{"compound": "reaction Ru(EtCp)* → Ru(cyclo[C(CHCH3)CHCHCHCH])* + H* on Ru/Si-terminated CsCl-type RuSi(110)", "method": "r2SCAN+rVV10//rev-vdW-DF2", "remark": "the same calculation in rev-vdW-DF2 missed its lab check", "activation barrier from the adsorbed reactant [eV]": 1.19}
{"compound": "surface-fluorinated β-Ga2O3(010), 11.6 F nm⁻²", "system": "reaction Ga* + CO(g) → Ga(CO)* at a top Ga atom (originally bonded to 3 F and 2 O), periodic surface cell, 1.37 nm² in area", "method": "ωB97M-V//r2SCAN+rVV10", "remark": "not checked against measurements; the surface is metastable, as it has a lower form", "reaction energy of the ligand's uptake [eV]": -0.71}